Within r²SCAN, a neutral N monovacancy in orthorhombic Zr3CN2 (Immm) (under nitrogen-rich conditions) is found to have a formation energy of 3.52 eV.
A neutral As monovacancy in cubic Ga8As7N (F-43m) (24g (0.5, 0.25, 0.25), arsenic-rich growth) was studied in r²SCAN, where its formation energy equals 2.58 eV.
A neutral Sr vacancy in SrS3 (P-421m) (Sr-rich) was studied in r²SCAN, where its formation energy equals 6.49 eV.
A neutral O monovacancy in gurimite (barium orthovanadate) (6c site (0, 0, 0.33), under O-rich conditions) was studied in r²SCAN, where its formation energy equals 5.50 eV.
A neutral Ag monovacancy in cubic silver arsenate (Ag3AsO4) (P-43n) (under silver-rich conditions) was studied in r²SCAN, where its formation energy equals 0.71 eV.
Within r²SCAN, a neutral Fe monovacancy in orthorhombic FeGaGe (Fddd) (under iron-rich conditions) is found to have a formation energy of 1.04 eV.
A neutral Fe vacancy in Sc3Fe2Si3 (Cmcm) (Fe-rich) was studied in r²SCAN, where its formation energy equals 1.39 eV.
A neutral Te vacancy in Cu2SnTe3 (Imm2) (site 2b at 0 0.5 0.22, Te-rich) was studied in r²SCAN+rVV10, where its formation energy equals 1.31 eV.
A neutral Cu vacancy in Cu2ZrTe3 (C2/m) (site 4i at 0.29 0 0.58, Cu-rich) was studied in r²SCAN+rVV10, where its formation energy equals 0.23 eV.
Within r²SCAN, a neutral Al monovacancy in hexagonal AlZr3N2 (P63/mmc) (under aluminum-rich conditions) is found to have a formation energy of 3.31 eV.
A neutral O monovacancy in hexagonal silicon pyrophosphate (SiP2O7) (P63/m) (O-rich chemical potential, lattice site 2c, frac. coords. [1/3, 2/3, 0.25]) was studied in r²SCAN, where its formation energy equals 4.75 eV.
Within r²SCAN+rVV10, a neutral Se monovacancy in cubic ordered Mg0.25Cd0.75Se (P-43m) (under selenium-rich conditions) is found to have a formation energy of 3.15 eV.
Within r²SCAN, a neutral Ba vacancy in BaSn(PO4)2 (C2/m) (Ba-rich) is found to have a formation energy of 12.26 eV.
Within r²SCAN+rVV10, a neutral S monovacancy in monoclinic La6P2Se3S (C2/m) (under sulfur-rich conditions) is found to have a formation energy of 5.61 eV.
A neutral O monovacancy in perovskite calcium stannate (Wyckoff 8d, x = 0.2, y = 0.55, z = 0.7, oxygen-rich growth) was studied in r²SCAN, where its formation energy equals 4.81 eV.
A neutral Ba monovacancy in rhombohedral BaNi2(PO4)2 (R-3) (under barium-rich conditions) was studied in r²SCAN+U, where its formation energy equals 11.83 eV.